According to r²SCAN+U, Sr2BiFeO6 (space group I4/m, no. 87) has an average volume per atom of 13 Å³/atom.